At the MACE-MPA-0 (machine-learned potential) level, Mg2Cu3P (R-3m) shows a frequency of the lowest Γ-point optical mode (negative values denote imaginary frequencies) of 92.37 1/cm. According to r²SCAN, tetragonal HgCdMgTe3 (P-4m2) has a frequency of the lowest Γ-point optical mode (negative values denote imaginary frequencies) of 19.43 1/cm, a lattice thermal conductivity (κxx + κyy + κzz)/3 at 300 K of 1.312 W m-1 K-1, a lattice contribution to the thermal conductivity normal to the c axis at 300 K of 1.515 W m-1 K-1, a c-axis lattice thermal conductivity at 300 K of 0.905 W m-1 K-1 and a mean κ_lat of the monoisotopic crystal at T = 300 K of 1.324 W m-1 K-1. At the GGA-PBEsol level, monoclinic Au3ScY2O6 (C2/m) shows a frequency of the lowest Γ-point optical mode (negative values denote imaginary frequencies) of -54.15 1/cm, an average high-frequency dielectric constant of 6.305 and a long-wavelength index of refraction (isotropic average) of 2.511. According to MACE-MPA-0 (machine-learned potential), trigonal Mo2Ru3Nb4 (P-3m1) has a frequency of the lowest Γ-point optical mode (negative values denote imaginary frequencies) of 107.2 1/cm.